At the HSE06 level, In on N's site in free-standing monolayer h-BN (remark: not checked against measurements) shows a formation energy when neutral (from solid In and N2 gas) of 8.70 eV.